Crystal & Case & Method & Remark & Result \\
\hline
amorphous Si3N4 with 4.3×10¹⁴ cm⁻² NH2 and 4.3×10¹⁴ cm⁻² NH & reaction NH2* + benzotriazole → C6H4N3* + NH3, 1.16 nm² cell, gas at 10 Pa & transition-state theory on optB88-vdW//r2SCAN+rVV10 & r2SCAN+rVV10 missed its lab check on sticking probabilities; its edge-sharing tetrahedra may be unusually reactive; one patch of a glass that a learned potential made; the saddle may be that of another motion; the slab has a lower form & log10 of the net rate per site in s⁻¹ at 150 °C, for this reaction in the absence of competing ones -1.1; log10 of the net rate per site in s⁻¹ at 250 °C, for this reaction in the absence of competing ones -0.6; log10 of the net rate per site in s⁻¹ at 350 °C, for this reaction in the absence of competing ones -0.5; log10 of the net rate per site in s⁻¹ at 450 °C, for this reaction in the absence of competing ones -0.5 \\
amorphous HfO2 with 6.7 OH per nm² & reaction O-H* + HfCp(NMe2)3 → O-Hf(C5H5)(NMe2)2* + HNMe2 (HfCp(NMe2)3 = (cyclopentadienyl)tris(dimethylamido)hafnium) at a full inhibitor layer of ethanol (bound by EtOH + OH* → C2H5O* + H2O; 5.9 per nm²), 1.19 nm² cell, gas at 10 Pa & transition-state theory on rev-vdW-DF2//r2SCAN+rVV10 & not checked against measurements; a surface atom is drawn up, over an unknown barrier; an unconfirmed saddle; one patch of a glass that a learned potential made; with estimated vibrations & log10 of the net rate per site in s⁻¹ at 150 °C, for this reaction in the absence of competing ones -28.6; log10 of the net rate per site in s⁻¹ at 250 °C, for this reaction in the absence of competing ones -24.5; log10 of the net rate per site in s⁻¹ at 350 °C, for this reaction in the absence of competing ones -21.7 \\
methylated amorphous SiO2 with 2.8 × 10¹⁴ Si-CH3/cm² and 1.4 × 10¹⁴ OH/cm² (SiOCH model) & reaction RuCpEt(CO)2 → Ru(C5H5)Et(CO)* + CO (RuCpEt(CO)2 = dicarbonyl(cyclopentadienyl)(ethyl)ruthenium) at a full inhibitor layer of acetic acid (bound by AcOH + OH* → C2H3O2* + H2O; 0.7 per nm²), 1.45 nm² cell, gas at 10 Pa & transition-state theory on ωB97M-V//r2SCAN+rVV10 & not checked against measurements; from a constrained structure, not a true saddle; one patch of a glass that a learned potential made; the slab may have a lower form; with estimated vibrations & log10 of the net rate per site in s⁻¹ at 150 °C, for this reaction in the absence of competing ones -18.1; log10 of the net rate per site in s⁻¹ at 250 °C, for this reaction in the absence of competing ones -15.0; log10 of the net rate per site in s⁻¹ at 350 °C, for this reaction in the absence of competing ones -12.8 \\
a-Al2O3 (7.2 OH/nm²) & reaction SiMe2(nBu)(NMe2) → SiMe2(nBu)* + NMe2* (SiMe2(nBu)(NMe2) = butyl(dimethylamino)dimethylsilane), 2.22 nm² cell, gas at 10 Pa & transition-state theory on ωB97M-V//r2SCAN+rVV10 & r2SCAN+rVV10 missed its lab check on sticking probabilities; one patch of a glass that a learned potential made; the product can fall back, so it assumes a further step that takes 1 s; the slab has a lower form; with estimated vibrations & log10 of the net rate per site in s⁻¹ at 150 °C, for this reaction in the absence of competing ones -18.2; log10 of the net rate per site in s⁻¹ at 250 °C, for this reaction in the absence of competing ones -17.8; log10 of the net rate per site in s⁻¹ at 350 °C, for this reaction in the absence of competing ones -17.8; log10 of the net rate per site in s⁻¹ at 450 °C, for this reaction in the absence of competing ones -17.8 \\